crystal & space group & case & method & result \\
\hline
elpasolite Cs2KCuF6 & - & (111)-plane biaxial strain: -2.4% & HSE12 & lowest zone-center optical phonon frequency (negative if imaginary) 62.75 cm⁻¹ \\
CsNaO & P4/nmm & - & PBEsol & lowest zone-center optical phonon frequency (negative if imaginary) 32.97 cm⁻¹; average high-frequency dielectric constant 4.146; polarization-averaged long-wavelength refractive index 2.036 \\
ScGeS & P4/nmm & - & HSE06 & lowest zone-center optical phonon frequency (negative if imaginary) -76.11 cm⁻¹ \\
Pd2B & Pnnm & [001] axis strained uniaxially by +2% & PBEsol & lowest zone-center optical phonon frequency (negative if imaginary) 99.13 cm⁻¹ \\
ordered CuGe2Sb2.5As0.5 & Cm & - & SevenNet-0 (machine-learned potential) & lowest zone-center optical phonon frequency (negative if imaginary) 32.53 cm⁻¹ \\
V2NiCu & P4/mmm & - & PBEsol & lowest zone-center optical phonon frequency (negative if imaginary) 146.1 cm⁻¹; phonon-limited basal-plane resistivity at 300 K 16.13 uOhm cm; phonon-limited electrical resistivity ρc at 300 K 22.99 uOhm cm; electron-phonon coupling strength λ 0.548; electron mean free path at 300 K 4.327 nm \\
antifluorite K2Te & - & [001] axis strained uniaxially by +1.5% & r²SCAN & lowest zone-center optical phonon frequency (negative if imaginary) 105.2 cm⁻¹ \\
Cu4SnSb & R-3m & - & r²SCAN & lowest zone-center optical phonon frequency (negative if imaginary) 19.65 cm⁻¹ \\
BCl & P42/nmc & at 0.5 GPa & PET-OMat-S+D3(BJ) (machine-learned potential) & lowest zone-center optical phonon frequency (negative if imaginary) 31.38 cm⁻¹ \\
MnV4W & F-43m & - & MACE-MPA-0 (machine-learned potential) & lowest zone-center optical phonon frequency (negative if imaginary) 113.1 cm⁻¹ \\
cubic perovskite CsYbCl3 & Pm-3m & +1.6% uniaxial strain along [110] & SG4 & lowest zone-center optical phonon frequency (negative if imaginary) 38.87 cm⁻¹; average high-frequency dielectric constant 2.856; polarization-averaged long-wavelength refractive index 1.690 \\
ScNbRh4 & F-43m & - & PET-OMat-S (machine-learned potential) & lowest zone-center optical phonon frequency (negative if imaginary) -90.61 cm⁻¹ \\
ordered Mg0.5Zn0.5S0.5Se0.5 & P4/mmm & - & WC & lowest zone-center optical phonon frequency (negative if imaginary) -87.09 cm⁻¹ \\
Ga2AlAs3 & Cmc21 & - & PET-OMat-S (machine-learned potential) & lowest zone-center optical phonon frequency (negative if imaginary) 59.03 cm⁻¹; Tr(κL)/3 at 300 K 25.19 W/(m·K); average lattice thermal conductivity of the isotopically pure crystal at 300 K 25.52 W/(m·K) \\
SnGe2STe2 & P3m1 & P = 1 GPa & PBEsol & lowest zone-center optical phonon frequency (negative if imaginary) 63.83 cm⁻¹; Tr(κL)/3 at 300 K 1.708 W/(m·K); in-plane (⊥ c) lattice thermal conductivity at 300 K 1.812 W/(m·K); κL,c(300 K) 1.499 W/(m·K); average lattice thermal conductivity of the isotopically pure crystal at 300 K 1.722 W/(m·K) \\
Ti2AgPtGa2 & P-6m2 & - & PBEsol & lowest zone-center optical phonon frequency (negative if imaginary) 83.11 cm⁻¹ \\
Rb2NaNbO4 & I-42m & - & r²SCAN & lowest zone-center optical phonon frequency (negative if imaginary) 64.00 cm⁻¹; average high-frequency dielectric constant 2.578; polarization-averaged long-wavelength refractive index 1.606; signed birefringence (nε − nω) 0.056 \\
Li2ScTlS2Se2 & P1 & -2.25% uniaxial strain along [010] & HSE06 & lowest zone-center optical phonon frequency (negative if imaginary) 65.64 cm⁻¹ \\
Al3AsSb2 & Pmm2 & - & PBEsol & lowest zone-center optical phonon frequency (negative if imaginary) 49.53 cm⁻¹ \\
CaSn2 & P-3m1 & [11-20] axis strained uniaxially by +1.5% & r²SCAN & lowest zone-center optical phonon frequency (negative if imaginary) 128.8 cm⁻¹ \\
Pb2CdSe2Te & P3m1 & - & CAM-B3LYP & lowest zone-center optical phonon frequency (negative if imaginary) -47.21 cm⁻¹ \\
WInAl2 & I4/mmm & - & MACE-MPA-0 (machine-learned potential) & lowest zone-center optical phonon frequency (negative if imaginary) 67.20 cm⁻¹ \\
CaS3 & Aea2 & - & HSE06 & lowest zone-center optical phonon frequency (negative if imaginary) -51.50 cm⁻¹ \\
ZnPb4SSe4 & Imm2 & - & PET-MAD-S 1.6 (machine-learned potential) & lowest zone-center optical phonon frequency (negative if imaginary) -102.8 cm⁻¹ \\